Simulation summary

## NbTaN$_{2}$ [Pmm2], at 10 GPa
DFT-LDA results
maximum distance from N to its first-shell neighbors: 2.202 Å
ΔV/V$_{0}$: -2.560 %

## Zr$_{4}$CN$_{2}$ [I4/mmm], +2% uniaxial strain along [110]
GGA-PBEsol results
lattice parameter a: 4.598 Å
lattice constant c: 9.255 Å
density: 6.875 g/cc
⟨d$_{NN}$⟩: 2.259 Å
shortest center-to-vertex distance in the Zr coordination polyhedron: 2.205 Å
maximum distance from Zr to its first-shell neighbors: 2.314 Å

## Ge$_{2}$Si$_{3}$ [C2/m], -1.2% biaxial strain in the (001) plane
GFN1-xTB (tight binding) results
mean atomic volume: 23 Å^3/atom

## Ti$_{3}$ZrO$_{8}$ [P2/m]
GGA-PBE results
lowest Γ-point phonon frequency excluding acoustic modes (imaginary reported as negative): -165.0 cm-1